First-principles data

Within HSE06 (partly with r²SCAN force constants) + T-matrix and Boltzmann transport, Mg replacing Ga (Mg_Ga) in α-Ga2O3 (net charge +1 per defect, number density 1 x 10^20/cm^3, scattering by free charge carriers excluded) (remark: the same calculation in r2SCAN missed its lab check on dopants that give free carriers; the defect's scattering is probably a little low) is found to have a mean phonon-defect scattering rate (1.5 THz) of 2.6 ns⁻¹, a mean phonon-defect scattering rate (2 THz) of 8.3 ns⁻¹, a mean phonon-defect scattering rate (3 THz) of 59 ns⁻¹, a mean phonon-defect scattering rate (4 THz) of 95 ns⁻¹, a mean phonon-defect scattering rate (6 THz) of 100 ns⁻¹ and a mean phonon-defect scattering rate (8 THz) of 150 ns⁻¹.
Sb on Zn's site in ZnInGaO4 (space group R3m) (ordered model, charge +2, 1 unpaired electron, no free-carrier scattering, 1e20 defects/cm³) was studied in r²SCAN + T-matrix and Boltzmann transport (remark: this method missed its lab check on dopants that give free carriers; the defect's scattering is probably a little low; leaves out scattering by the defect's spin or reorientation; the real, disordered material conducts heat much less well), where its mean phonon-defect scattering rate (0.5 THz) equals 0.58 ns⁻¹, its mean phonon-defect scattering rate (1 THz) equals 23 ns⁻¹, its mean phonon-defect scattering rate (1.5 THz) equals 340 ns⁻¹, its mean phonon-defect scattering rate (2 THz) equals 160 ns⁻¹, its mean phonon-defect scattering rate (3 THz) equals 68 ns⁻¹ and its mean phonon-defect scattering rate (4 THz) equals 75 ns⁻¹.
W replacing Si (W_Si) in 4H-SiC (4H, Si(k) site, charge state +1, 1 unpaired electron, free-carrier scattering neglected, defect concentration 1×10²⁰ cm⁻³) was studied in r²SCAN + T-matrix and Boltzmann transport (remark: this method missed its lab check on dopants that give free carriers; the defect's scattering is probably a little low; leaves out scattering by the defect's spin or reorientation; rough, as its electronic state depends on the k-points), where its mean phonon-defect scattering rate (2 THz) equals 5.7 ns⁻¹, its mean phonon-defect scattering rate (3 THz) equals 430 ns⁻¹, its mean phonon-defect scattering rate (4 THz) equals 410 ns⁻¹, its mean phonon-defect scattering rate (6 THz) equals 120 ns⁻¹, its mean phonon-defect scattering rate (8 THz) equals 110 ns⁻¹ and its mean phonon-defect scattering rate (12 THz) equals 91 ns⁻¹.
Zr replacing In (Zr_In) in InN (net charge +1 per defect, number density 1 x 10^20/cm^3, scattering by free charge carriers excluded) was studied in HSE06 (partly with r²SCAN force constants) + T-matrix and Boltzmann transport (remark: the same calculation in r2SCAN missed its lab check on dopants that give free carriers; the defect's scattering is probably a little low), where its mean phonon-defect scattering rate (0.5 THz) equals 0.0051 ns⁻¹, its mean phonon-defect scattering rate (1 THz) equals 0.077 ns⁻¹, its mean phonon-defect scattering rate (1.5 THz) equals 0.38 ns⁻¹, its mean phonon-defect scattering rate (2 THz) equals 1.2 ns⁻¹, its mean phonon-defect scattering rate (3 THz) equals 8.7 ns⁻¹ and its mean phonon-defect scattering rate (4 THz) equals 26 ns⁻¹.
Sc on Al's site in alpha-Al2O3 (space group R-3c) (charge -1, 1 unpaired electron, no free-carrier scattering, 1e20 defects/cm³) was studied in PBEsol (partly with r²SCAN force constants) + T-matrix and Boltzmann transport (remark: the same calculation in r2SCAN missed its lab check on dopants that give free carriers; the defect's scattering is probably a little low; leaves out scattering by the defect's spin or reorientation; sensitive to a small gap between the defect's levels), where its mean phonon-defect scattering rate (2 THz) equals 0.39 ns⁻¹, its mean phonon-defect scattering rate (3 THz) equals 2.2 ns⁻¹, its mean phonon-defect scattering rate (4 THz) equals 9.5 ns⁻¹, its mean phonon-defect scattering rate (6 THz) equals 140 ns⁻¹, its mean phonon-defect scattering rate (8 THz) equals 100 ns⁻¹ and its mean phonon-defect scattering rate (12 THz) equals 130 ns⁻¹.
Substitutional Ca (Ca_C) in C (space group Fd-3m, No. 227) (charge state +2, 2 unpaired electrons, free-carrier scattering neglected, defect concentration 1 × 10²⁰ cm⁻³) was studied in r²SCAN + T-matrix and Boltzmann transport (remark: this method missed its lab check on dopants that give free carriers; leaves out scattering by the defect's spin or reorientation; rough, as its spin state depends on the k-points), where its mean phonon-defect scattering rate (4 THz) equals 63 ns⁻¹, its mean phonon-defect scattering rate (6 THz) equals 160 ns⁻¹, its mean phonon-defect scattering rate (8 THz) equals 34 ns⁻¹, its mean phonon-defect scattering rate (12 THz) equals 74 ns⁻¹, its mean phonon-defect scattering rate (16 THz) equals 170 ns⁻¹ and its mean phonon-defect scattering rate (24 THz) equals 150 ns⁻¹.
Within HSE06 (partly with r²SCAN force constants) + T-matrix and Boltzmann transport, Co on Zn's site in wurtzite ZnO (space group P63mc) (charge +1, 4 unpaired electrons, no free-carrier scattering, 1e20 defects/cm³) (remark: the same calculation in r2SCAN missed its lab check on dopants that give free carriers; the defect's scattering is probably a little low; leaves out scattering by the defect's spin or reorientation; the change in the bonds probably reaches beyond the atoms calculated; the longest shear waves are probably too slow) is found to have a mean phonon-defect scattering rate (0.5 THz) of 0.0075 ns⁻¹ and a mean phonon-defect scattering rate (1 THz) of 0.091 ns⁻¹.
Within PBEsol (partly with r²SCAN force constants) + T-matrix and Boltzmann transport, Pd replacing Mg (Pd_Mg) in MgO (net charge +2 per defect, number density 1 x 10^20/cm^3, scattering by free charge carriers excluded) (remark: the same calculation in r2SCAN missed its lab check on dopants that give free carriers; the defect's scattering is probably a little low) is found to have a mean phonon-defect scattering rate (2 THz) of 1.2 ns⁻¹, a mean phonon-defect scattering rate (3 THz) of 8.3 ns⁻¹, a mean phonon-defect scattering rate (4 THz) of 45 ns⁻¹, a mean phonon-defect scattering rate (6 THz) of 170 ns⁻¹, a mean phonon-defect scattering rate (8 THz) of 90 ns⁻¹ and a mean phonon-defect scattering rate (12 THz) of 170 ns⁻¹.
Interstitial Ni (Ni_i) in rutile SnO2 (space group P42/mnm, No. 136) (charge state +2, 2 unpaired electrons, free-carrier scattering neglected, defect concentration 1 × 10²⁰ cm⁻³) was studied in r²SCAN + T-matrix and Boltzmann transport (remark: this method missed its lab check on dopants that give free carriers; the defect's scattering is probably a little low; leaves out scattering by the defect's spin or reorientation), where its mean phonon-defect scattering rate (1.5 THz) equals 2.0 ns⁻¹, its mean phonon-defect scattering rate (2 THz) equals 7.6 ns⁻¹, its mean phonon-defect scattering rate (3 THz) equals 68 ns⁻¹, its mean phonon-defect scattering rate (4 THz) equals 86 ns⁻¹, its mean phonon-defect scattering rate (6 THz) equals 120 ns⁻¹ and its mean phonon-defect scattering rate (8 THz) equals 120 ns⁻¹.
Within r²SCAN + T-matrix and Boltzmann transport, P on Si's site in β-Si3N4 (space group P63/m) (charge -3, P relaxed off the site, like an interstitial beside a vacancy, no free-carrier scattering, 1e20 defects/cm³) (remark: this method missed its lab check on dopants that give free carriers; the defect's scattering is probably a little low; this method makes the pure crystal's conductivity far too high) is found to have a mean phonon-defect scattering rate (2 THz) of 0.85 ns⁻¹, a mean phonon-defect scattering rate (3 THz) of 9.1 ns⁻¹, a mean phonon-defect scattering rate (4 THz) of 24 ns⁻¹, a mean phonon-defect scattering rate (6 THz) of 210 ns⁻¹, a mean phonon-defect scattering rate (8 THz) of 210 ns⁻¹ and a mean phonon-defect scattering rate (12 THz) of 210 ns⁻¹.
Pb replacing Ga (Pb_Ga) in GaN (net charge -1 per defect, number density 1 x 10^20/cm^3, scattering by free charge carriers excluded) was studied in r²SCAN + T-matrix and Boltzmann transport (remark: this method missed its lab check on dopants that give free carriers; the defect's scattering is probably a little low), where its mean phonon-defect scattering rate (1 THz) equals 0.60 ns⁻¹, its mean phonon-defect scattering rate (1.5 THz) equals 7.7 ns⁻¹, its mean phonon-defect scattering rate (2 THz) equals 260 ns⁻¹, its mean phonon-defect scattering rate (3 THz) equals 61 ns⁻¹, its mean phonon-defect scattering rate (4 THz) equals 63 ns⁻¹ and its mean phonon-defect scattering rate (6 THz) equals 76 ns⁻¹.
Interstitial P (P_i) in GaAs (net charge -1 per defect, number density 1 x 10^20/cm^3, scattering by free charge carriers excluded) was studied in HSE06 (partly with r²SCAN force constants) + T-matrix and Boltzmann transport (remark: the same calculation in r2SCAN missed its lab check on dopants that give free carriers; the defect's scattering is probably a little low; from a small supercell, whose images affect the defect strongly), where its mean phonon-defect scattering rate (0.5 THz) equals 0.15 ns⁻¹, its mean phonon-defect scattering rate (1 THz) equals 3.9 ns⁻¹, its mean phonon-defect scattering rate (1.5 THz) equals 63 ns⁻¹, its mean phonon-defect scattering rate (2 THz) equals 98 ns⁻¹, its mean phonon-defect scattering rate (3 THz) equals 63 ns⁻¹ and its mean phonon-defect scattering rate (4 THz) equals 41 ns⁻¹.
Interstitial Al (Al_i) in InAs (net charge +3 per defect, number density 1 x 10^20/cm^3, scattering by free charge carriers excluded) was studied in HSE06 (partly with r²SCAN force constants) + T-matrix and Boltzmann transport (remark: the same calculation in r2SCAN missed its lab check on dopants that give free carriers; the defect's scattering is probably a little low), where its mean phonon-defect scattering rate (0.5 THz) equals 0.036 ns⁻¹, its mean phonon-defect scattering rate (1 THz) equals 2.7 ns⁻¹, its mean phonon-defect scattering rate (1.5 THz) equals 77 ns⁻¹ and its mean phonon-defect scattering rate (2 THz) equals 66 ns⁻¹.
Within HSE06 (partly with r²SCAN force constants) + T-matrix and Boltzmann transport, P on Zn's site in zinc-blende ZnSe (space group F-43m) (charge +1, no free-carrier scattering, 1e20 defects/cm³) (remark: the same calculation in r2SCAN missed its lab check on dopants that give free carriers; the defect's scattering is probably a little low; from a small supercell, whose images affect the defect strongly; rough, as an atom is too loosely held to be harmonic) is found to have a mean phonon-defect scattering rate (0.5 THz) of 57 ns⁻¹, a mean phonon-defect scattering rate (1 THz) of 120 ns⁻¹, a mean phonon-defect scattering rate (1.5 THz) of 71 ns⁻¹, a mean phonon-defect scattering rate (2 THz) of 53 ns⁻¹ and a mean phonon-defect scattering rate (3 THz) of 49 ns⁻¹.
Within r²SCAN + T-matrix and Boltzmann transport, interstitial As (As_i) in AlN (1 × 10²⁰ cm⁻³ neutral defects, each with 1 unpaired spin) (remark: this method missed its lab check; leaves out scattering by the defect's spin or reorientation) is found to have a mean phonon-defect scattering rate (2 THz) of 3.7 ns⁻¹, a mean phonon-defect scattering rate (3 THz) of 140 ns⁻¹, a mean phonon-defect scattering rate (4 THz) of 300 ns⁻¹, a mean phonon-defect scattering rate (6 THz) of 160 ns⁻¹, a mean phonon-defect scattering rate (8 THz) of 170 ns⁻¹ and a mean phonon-defect scattering rate (12 THz) of 190 ns⁻¹.